DFT results

MnNiN2 [I-42d], (110) surface, 4.5 Å film by HSEsol (remark: doubtful: it includes the strain energy of another functional's geometry) -> surface energy γ 1.44 J/m²
Ag2 Cd1 Ge1 Se1 Te3 [No. 8], (010) surface plane, 13.3 Å thin film by HSE06 hybrid DFT -> surface energy γ 0.32 J/m²
Gd1 Pd2 Si1 [No. 62], (001) surface plane, 8.3 Å thin film by HSE06 hybrid DFT (remark: doubtful: it includes the strain energy of another functional's geometry) -> surface energy γ 1.50 J/m²
Ag1 Au4 Cu3 Sn4 [No. 12], (010) surface plane, 19.6 Å thin film by HISS (remark: doubtful: it includes the strain energy of another functional's geometry) -> surface energy γ 0.88 J/m²